First-principles data

Q: What does DFT (LDA) give for MoN in P31c?
A: The density of states within about 0.4 eV of the Fermi energy is 0.403 states/eV per atom.

Q: What does TM give for Zr3Ti3GaBi2 in P-62m?
A: The density of states within about 0.4 eV of the Fermi energy is 0.546 states/eV per atom.